Simulation summary

When CaPt<sub>2</sub>Al<sub>4</sub> [Pnma] is calculated with r2SCAN meta-GGA, the interband ε2 (0.5 eV) is 97, the interband ε2 (0.75 eV) is 70, the interband ε2 (1 eV) is 48, the interband ε2 (1.25 eV) is 35, the interband ε2 (1.5 eV) is 24 and the interband ε2 (2 eV) is 11. We ran r2SCAN meta-GGA on Hf<sub>2</sub>AuZn<sub>2</sub> [P4/mbm] and found that its interband ε2 (3 eV) is 13 and its interband ε2 (5 eV) is 9.3. We ran r2SCAN meta-GGA on Ta<sub>4</sub>SiC<sub>2</sub> [Cmcm] and found that its interband ε2 (3 eV) is 15 and its interband ε2 (5 eV) is 12. We ran r2SCAN meta-GGA on La<sub>7</sub>Zn<sub>3</sub>N<sub>2</sub> [Cmmm] and found that its interband ε2 (3 eV) is 6.3 and its interband ε2 (5 eV) is 7.4.